Calculations on BaTiO3 in the perovskite structure with 2 Bi and 2 Sc substituting for Ba and Ti, respectively, per 8 f.u. (one quasi-random structure, cell and atomic positions fully optimized) with r2SCAN+rVV10 (remark: not checked against measurements) yield a ΔE vs. 0.75 BaTiO3 (perovskite) + 0.25 BiScO3 (perovskite) of 30.5 meV per formula unit.